According to transition-state theory on ωB97M-V//r2SCAN+rVV10, SiHCl3 adsorbed on dehydrated amorphous SiO2 with 1.4 free OH groups per nm² and strained, exposed Si atoms (1.45 nm² supercell) (remark: not checked against measurements; one patch of a glass that a learned potential made; the slab has a lower form) has a Arrhenius activation energy of molecular desorption (250 °C) of 0.52 eV, a log10 of the rate constant of molecular desorption in s⁻¹ (150 °C) of 9.8, a log10 of the rate constant of molecular desorption in s⁻¹ (250 °C) of 11.0, a log10 of the rate constant of molecular desorption in s⁻¹ (350 °C) of 11.8 and a log10 of the rate constant of molecular desorption in s⁻¹ (450 °C) of 12.3. According to LAK on r2SCAN geometries, an O atom (bonded to 1 In and 3 Ga; to 1 In and 2 Ga without the defect; 3.15 Å from the defect) at an O vacancy (charge +2; the missing O was bonded to 1 In, 2 Ga and 1 Zn; nearest metals Ga at 2.1 Å, In at 2.2 Å, Ga at 2.3 Å, Zn at 2.4 Å and Ga at 3.6 Å) in a-InGaZnO4 model prepared by cooling at 270 K/ps (remark: such values missed their lab check; a learned potential made the glass; the sign means little, as η is near 1) has a quadrupole coupling C_Q of ¹⁷O of -2.43 MHz. At the LAK on r2SCAN geometries level, an O atom (bonded to 2 In and 1 Ga; to 2 In and 2 Ga without the defect; 3.13 Å from the defect) at an O vacancy (charge +2; the missing O was bonded to 4 Ga; nearest metals Ga at 2.2 Å, Ga at 2.2 Å, Ga at 2.5 Å, Ga at 2.7 Å and Ga at 3.5 Å) in a-In-Ga-O (cation ratio In:Ga = 1:5) (remark: such values missed their lab check; a learned potential made the glass) shows a quadrupole coupling C_Q of ¹⁷O of 5.19 MHz. According to r2SCAN ΔSCF on r2SCAN+rVV10 geometries, a C atom (in C9H9O3Ru; bonded to 2 H and C, and to Ru of the surface) of the adsorbed product of the step Ru(dmbd)(CO)3 → C9H9O3Ru* + H* (Ru(dmbd)(CO)3 dissociates at a C-H bond of one of the diene's methyls; dmbd = 2,3-dimethylbutadiene) on bare Ru(0001) slab (coverage 0.99 × 10¹⁴ cm⁻²) (remark: its lab check passed, but had no case like this; the product may have lower forms) has a core-level C 1s binding energy (from the Fermi level, calibrated to one measured line) of 283.56 eV. At the PBEsol (partly with r2SCAN force constants) + T-matrix level, a substitutional Br dopant (Br_Ge) in diamond-cubic germanium [Fd-3m] (charge state +1) (remark: not checked against measurements; rough, as its electronic state depends on the k-points; the host's gap nearly or wholly closes in this functional) shows a resonant phonon-scattering frequency of 1.3 THz. At the RPBE//r2SCAN+rVV10 level, the ligand transfer O* + MoF6 → O-MoF5* + F*, which hands F to a top Zn atom (originally bonded to 3 O) on clean wurtzite ZnO(10-10) surface (1.34 nm² surface cell) (remark: not checked against measurements; a higher saddle may lie on the way; the saddle may be that of another motion) shows an activation barrier (from the adsorbed state) of 0.06 eV, a transition-state energy (relative to the separated reactants) of -0.59 eV and a reverse barrier of 0.21 eV. At the rev-vdW-DF2//r2SCAN+rVV10 level, the reaction O-H* + Hf(MeCp)2Me(OMe) → O-Hf(MeCp)2Me* + MeOH (Hf(MeCp)2Me(OMe) = methoxo(methyl)bis(methylcyclopentadienyl)hafnium) at a full inhibitor layer of (dimethylamino)trimethylsilane (bound by SiMe3(NMe2) + H* → SiC3H9* + C2H7N; 2.5 per nm²), less one molecule per cell, on a-HfO2 slab with 6.7 surface OH per nm² (1.19 nm² supercell) (remark: not checked against measurements; one patch of a glass that a learned potential made) shows a transition-state energy (relative to the separated reactants) of 0.64 eV, an activation barrier (from the adsorbed state) of 1.60 eV, a shift of the transition-state energy by the inhibitor (inhibited less uninhibited surface, each at its best site) of 1.13 eV, a reaction energy (from the separated reactants to the adsorbed products) of -0.37 eV and a reaction energy (from the separated reactants to the separated products) of 0.33 eV. At the hybrid DFT (HSE06) level, the Al–In complex (Al_Si–In_Si) in diamond cubic silicon (spin-1/2 defect with charge -1 in a roughly C_3v configuration) shows a net spin on all the Al atoms of 0.28 electrons, a net spin on all the In atoms of 0.26 electrons and a net spin on all the Si atoms of 0.47 electrons. At the rev-vdW-DF2 level, the CH3C(CH2)(CH3)NH2/Rh(111) adsorption system shows a shortest bond from adsorbate C to surface Rh of 2.10 Å, a shortest bond from adsorbate N to surface Rh of 2.13 Å, a longest C-C bond length within the adsorbate of 1.54 Å and a C-N bond length within the adsorbate of 1.51 Å. At the PBEsol ΔSCF on r2SCAN+rVV10 geometries level, a Mo atom (in C5MoO5; bonded to 5 C, and to 2 Cu of the surface) of the adsorbed product of the step Mo(CO)6 → Mo(CO)5* + CO* on bare Cu(111) slab (coverage 1.14 × 10¹⁴ cm⁻²) (remark: not checked against measurements; the product may have lower forms; less sure for a transition metal in a compound) shows a core-level Mo 3d5/2 binding-energy shift (relative to Mo bonded to 6 C in gaseous hexacarbonylmolybdenum, after adding the adsorbate-free surface's work function) of -1.97 eV. At the rev-vdW-DF2//r2SCAN+rVV10 level, the reaction [C2H5O]* + Mo(PhEt)2 → [C2H5O]Mo(PhEt)* + PhEt (Mo(PhEt)2 = bis(ethylbenzene)molybdenum) at a full inhibitor layer of ethanol (bound by EtOH + OH* → C2H5O* + H2O; 5.4 per nm²), less one molecule per cell, on a-Al2O3 slab with 7.2 surface OH per nm² (1.11 nm² supercell) (remark: not checked against measurements; crowded by its periodic images; from a constrained structure, not a true saddle; one patch of a glass that a learned potential made; the slab has a lower form; the top may be a constrained point on the way into the layer) shows an activation barrier (from the adsorbed state) of 3.20 eV. According to ωB97M-V//r2SCAN+rVV10, the reaction N-H* + GeCl4 → N-GeCl3* + HCl on amorphous Si3N4 with 4.3×10¹⁴ cm⁻² NH2 and 4.3×10¹⁴ cm⁻² NH (1.16 nm² supercell) (remark: r2SCAN+rVV10 missed its lab check on barriers; its edge-sharing tetrahedra may be unusually reactive; one patch of a glass that a learned potential made; the slab has a lower form) has a transition-state energy (relative to the separated reactants) of -0.28 eV.